* V6Cu3Ag (space group Amm2), +1% biaxial strain in the (100) plane: r²SCAN computed band gap 0.00 eV
* Al2TeS4 (space group No. 12): SevenNet-l3i5+D3(BJ) (machine-learned potential) (remark: doubtful: it relaxed to a cell whose proportions differ from the given one's by over 8%) volume 22.3 Å³/atom
* ruthenium cobalt silicide (Ru2Co3Si10) (space group No. 166): GGA-PBEsol formation energy -0.48 eV/atom
* wurtzite CdSe (space group No. 186), +2.25% shear deformation between [0001] and [11-20]: DD-r2SCANH computed smallest direct gap 1.893 eV [observed: unstrained CdSe (P63mc): band gap 1.8 eV (295 K)]
* rubidium silver carbide (RbAgC2) (space group No. 131): GGA-PBEsol (remark: doubtful: two programs disagree under PBEsol) hole mass (harmonic mean over directions) 2.402 m_e
* Pb5S2SeTe2 (space group I4mm), at 4 GPa: HSE computed smallest direct gap 0.399 eV
* LaSiNbO6 (space group No. 163): r²SCAN formation energy -3.18 eV/atom
* ZnMnBa2O2SeS (space group No. 156): MACE-MPA-0 (machine-learned potential) elastic constant C44 25.07 GPa, Poisson's ratio (Hill average) 0.302, longitudinal speed of sound in a polycrystal 4.155 km/s, transverse speed of sound in a polycrystal 2.212 km/s, elastic Debye temperature 256.3 K
* double perovskite CuSr2TeO6: r²SCAN magnetic moment 0.10 μB/atom
* Mn-Fe-Zn-Al compound Mn3FeZn2Al2 (space group No. 69): AM05 magnetic moment 1.21 μB/atom
* B2 NiHf (space group Pm-3m): mBEEF density of states within about 0.2 eV of the Fermi level 0.810 states/eV per atom, mean Fermi velocity 5.142 10⁵ m/s, energy relative to the P31m structure 7.060 meV/atom
* ZrSiTe, sheet, +3% uniaxial strain along a shortest lattice vector, other dimensions held: r²SCAN mean distance to the nearest neighbour 2.806 Å, height between the outermost atoms 6.991 Å, shortest distance from Si to its first shell of neighbours 2.635 Å, longest distance from Si to its first shell of neighbours 2.840 Å
* Ru-Rh-Ni compound Ru7Rh2Ni (space group No. 156), -1.5% biaxial strain parallel to (0001): r²SCAN density of states within about 0.2 eV of the Fermi level 0.932 states/eV per atom, energy relative to the unstrained cell 12.47 meV/atom, mean in-plane stress, positive in tension -10.42 GPa
* Co-Ga-Al compound CoGaAl (space group No. 131), under uniaxial strain of +2% in the [001] direction: LDA (VWN) density of states within about 0.2 eV of the Fermi level 0.523 states/eV per atom
* Ta-Mo-W-Co compound TaMoW2Co8 (space group No. 156): GGA-PBEsol (remark: doubtful: the average over energy may be far from the value at the Fermi level itself, and can even change the other way) density of states within about 0.4 eV of the Fermi level 1.468 states/eV per atom
* indium silver cobalt antimonide (In3Ag2Co2Sb3) (space group No. 156), under uniaxial strain of -3.6% in the [1-100] direction: HSEsol+SOC volume 20.3 Å³/atom
* Pb2TiO4 (space group I4/mmm), at 9 GPa: TM volume 13.3 Å³/atom
* YGaO3 (space group Pm-3m): vdW-DF-C09 hole mass (harmonic mean over directions) 0.768 m_e, shear modulus (Hill average) 109.8 GPa, Young's modulus (Hill average) 277.1 GPa, elastic constant C11 358.2 GPa, elastic constant C12 112.0 GPa
* zirconium niobium manganese germanide (ZrNbMn2Ge2) (space group No. 99): PET-OMat-S (machine-learned potential) bulk modulus 145 GPa
* barium thallium niobium oxide (Ba2TlNbO6) (space group No. 148): r²SCAN electron effective mass 0.35 m_e
* Mo-Ir compound Mo5Ir (space group No. 38): GGA-PBEsol volume 15.2 Å³/atom
* Ta-Mn-Al compound Ta2Mn3Al (space group No. 65): GGA-PBEsol density of states within about 0.2 eV of the Fermi level 0.744 states/eV per atom, spin polarisation near the Fermi level -73.02 %, largest spin moment on one atom 0.786 μB
* Ga2BaSe2Te2 (space group No. 66): r²SCAN computed band gap 1.40 eV
* sodium gold telluride (Na3AuTe2) (space group No. 214), uniaxial ε_[111] = +3.6%, ε⊥ = 0: HSE computed band gap 2.85 eV
* Cd2HgS3 (space group Cc): HSE computed smallest direct gap 1.381 eV
* Nb-Fe compound Nb8Fe (space group No. 69), at 8 GPa: MEAM (force field) volume 16.5 Å³/atom
* GaAlNAs (space group No. 25), Pmm2 ordering, 67% unlike pairs: GGA-PBEsol density of states within about 0.4 eV of the Fermi level 0.166 states/eV per atom, energy relative to the Pmm2 order with 44% unlike pairs -3.869 meV/atom
* Sc-Ni-Hg compound Sc3Ni2Hg (space group No. 123): HSEsol bulk modulus 108 GPa
* Ga2Te2ClBr (space group No. 8): revM06 computed band gap 3.49 eV
* Fe-Co-Pt compound FeCo6Pt7 (space group No. 12), +3% biaxial strain parallel to (001): GGA-PBEsol volume 13.4 Å³/atom
* CoCu5Pd3 (space group Imm2): SevenNet-0 (machine-learned potential) formation energy -0.03 eV/atom
* sodium silver indium selenide (NaAgIn2Se4) (space group No. 42): HSE (remark: doubtful: it includes the strain energy of another functional's geometry) energy relative to the I-4 order 16.37 meV/atom